- Hf2TaNbO8 (Cmm2), (010) surface, film 10.2 angstroms in thickness: HSE12s (remark: doubtful: a label or description may not fit the structure that was computed) N(E) within ~0.2 eV of E_F 0.284 states/eV per atom
- SrMg6Au4 (P-6m2), neutral Mg vacancy (11-fold site), 33-atom cell: PBEsol N(E) within ~0.4 eV of E_F 0.420 states/eV per atom
- Bi2Se3O10 (C2/c), Sb at the Se position (SbSe) (3-fold site), 1 out of 6: HSE06 ΔE_sub 0.00 eV
- CaAl4 (I4/mmm), (100) surface, film 8.6 angstroms in thickness: HISS electron work function 3.95 eV
- AlBN2 (R3m), (11-20) surface, film 8.5 angstroms in thickness: LAK computed band gap 3.00 eV
- BiSb5Se6Te3 (Cm): rVV10 computed minimum direct energy gap 0.185 eV
- CaBe2P2 (P-3m1), (10-11) surface, film 8.7 angstroms in thickness: r2SCAN electron affinity 2.61 eV
- Ni3Ge2 (R-3m), (0001) surface, film 6.1 angstroms in thickness: PBEsol electron work function 4.78 eV